Computed values

| Compound | Symmetry | System | Method | Remark | out-of-plane strain ε⊥ for the (001) orientation [%] |
|---|---|---|---|---|---|
| D022 VAl3 | I4/mmm | +2% biaxial strain in the (001) plane | r2SCAN | - | -0.749 |
| NaPF6 | Fm-3m | +1.5% biaxial strain in the (001) plane | r2SCAN | doubtful | -0.247 |
| InBN2 | P-4m2 | (001) biaxial strain, ε = +1% | PBEsol | - | -0.729 |
| NiSi3P4 | I-42m | +2% biaxial strain in the (001) plane | PBEsol | - | -1.933 |
| CsBr2F | P4/mmm | (001) biaxial strain, ε = +3% | r2SCAN | - | -0.445 |
| NbSiAs | P4/nmm | (001) biaxial strain, ε = -2% | PBEsol | - | 1.064 |
| rutile tin(IV) oxide | - | (001) biaxial strain, ε = -0.75% | PBEsol | - | 0.553 |
| CuAu-ordered Ga2PAs | P-4m2 | +1.5% biaxial strain in the (001) plane | PBEsol | - | -1.375 |
| Zn2SSe | P-4m2 | (001) biaxial strain, ε = +3% | PBEsol | - | -3.724 |
| diplatinum silicide | I4/mmm | (001) biaxial strain, ε = -3% | PBEsol | - | 3.834 |
| GaBP2 | P-4m2 | (001) biaxial strain, ε = +3% | PBEsol | - | -1.955 |
| α-anhydrous beryllium sulfate | - | (001) biaxial strain, ε = -2.4% | PBEsol | - | 1.351 |